Simulation summary

1. amorphous InGaZnO4 of low density (5.53 g/cm³), Zn atom (bonded to 4 O; to 5 O without the defect; 3.63 Å from the defect) at an O vacancy holding one H (charge +1; as H on metal; the missing O was bonded to 2 In and 1 Ga; nearest metals In at 2.0 Å, In at 2.2 Å, Ga at 2.9 Å, Ga at 3.1 Å and Zn at 3.2 Å): HSE06 on r2SCAN geometries (remark: such values missed their lab check; a learned potential made the glass) C_Q (e²qQ/h) of ⁶⁷Zn -21.7 MHz